First-principles data

| Compound | Symmetry | Case | Theory | Result |
|---|---|---|---|---|
| Ga2AlP2Sb | I-4m2 | - | r2SCAN | volume 22.9 Å³/atom |
| ordered BeZn0.5Hg0.5Se2 | I-4 | - | PET-OMat-S (machine-learned potential) | shear modulus (Hill average) 31.14 GPa; Young's modulus (Hill average) 79.60 GPa; elastic constant C11 91.79 GPa; elastic constant C12 47.18 GPa; elastic constant C13 45.41 GPa; elastic constant C33 80.22 GPa |
| Sc2H2O2SeS | Pm | - | SevenNet-0 (machine-learned potential) | volume 15.9 Å³/atom |
| NaCaLaF6 | P3 | -2% biaxial strain in the (0001) plane | r2SCAN | theoretical band gap 7.54 eV |